With r2SCAN+rVV10, we obtain for a surface Cu atom (bonded to 9 Cu, and to Ru of the adsorbate; 0.1 Å above the adsorbate-free surface's top heavy atom; one of 3 alike) beside the adsorbed product of the step RuCp2 → Ru(C5H5)* + C5H5* on bare Cu(111) (coverage 1.14 per nm²) (remark: the product may have lower forms) a minimum Cu–Cu bond length of 2.47 Å, a longest Cu–Cu bond length of 2.59 Å and a copper–ruthenium bond distance to the adsorbate of 2.61 Å.